[DFT (r2SCAN)] Z-phase NbCrN, +0.8% biaxial strain parallel to (100): c-axis lattice parameter = 7.418 Å, density = 7.852 g/cm³, average nearest-neighbor distance = 2.089 Å, shortest N–neighbor distance in the first coordination shell = 2.058 Å, longest N bond length in the first coordination shell = 2.353 Å, ε_⊥ (normal to the (100) plane) = -0.525 %; vs observed: unstrained NbCrN (Z-phase, P4/nmm): a = 3.037, c = 7.391 Å
[DFT (r2SCAN)] CdPb2SnS4 (C2/m): bulk modulus B = 60 GPa
[revTPSS] CoCuAl2 (I4/mmm): calculated VBM–CBM gap = 0.00 eV
[MACE-MPA-0 (machine-learned potential)] Cs3MoO3H3 (R3), uniaxial [1-100] strain of -1%: average volume per atom = 21.3 Å³ per atom
[CHGNet 0.3.0 (machine-learned potential)] CaV2O6 (P-31m): lowest zone-center optical phonon frequency (negative if imaginary) = -195.0 1/cm
[hybrid DFT (HSE06)] AuCu2Ag (I-4m2) (remark: without LO-TO splitting): highest phonon wavenumber at q = 0 (without LO–TO splitting) = 179 1/cm
[DFT-PBEsol] Ta5VPt2 (P-4m2), AFM, alternating (100) planes: unit cell dimension a = 5.069 Å, c-axis lattice parameter = 5.108 Å, density = 17.03 g/cm³, average nearest-neighbor distance = 2.607 Å
[hybrid DFT (HSE06)] Nb3W5 (Im-3m): E_f = -0.05 eV/atom
[SevenNet-0 (machine-learned potential)] Cd7HgSeTe7 (R3m): average volume per atom = 35.7 Å³ per atom
[vdW-DF-cx] NaLa2TlSe4 (P2/m) (remark: doubtful: it includes the strain energy of another functional's geometry): E_f = -1.63 eV/atom
[revTPSS] Zr2PtNiSi4 (Cmc2_1), Cmc21 ordering, 50% unlike pairs: DOS near E_F (about ±0.4 eV) = 0.490 states/eV per atom
[DFT-PBEsol] MnPd11 (Immm), spin-paired calculation: DOS near E_F (about ±0.4 eV) = 1.703 states/eV per atom, E − E_FM (FM-initialized reference) = 1288 meV per Mn atom
[MS2] HfTi3Co2Au2 (Cm), at 15 gigapascals: DOS near E_F (about ±0.4 eV) = 0.778 states/eV per atom
[HSE06+D3(BJ)] Al5H9 (I4mm): photon energy at which the absorption coefficient reaches 10 μm⁻¹ = 3.552 eV, 589 nm reflectivity = 12.76 %, index of refraction at 589 nm = 2.111, k (589 nm) = 0.000, index of refraction at 193 nm = 1.744, k (193 nm) = 0.983
[AK13] KBaP (F-43m), under biaxial strain of +2.4% in the (110) plane, other dimensions fixed (remark: doubtful): hole effective mass (harmonic mean over directions) = 2.034 m₀
[PET-OMat-S (machine-learned potential)] LaAgGa (P6_3/mmc): G_H = 22.25 GPa, Hill-averaged Young's modulus = 58.91 GPa, elastic modulus C11 = 118.7 GPa, elastic modulus C12 = 53.30 GPa, elastic modulus C13 = 37.48 GPa, elastic modulus C33 = 55.10 GPa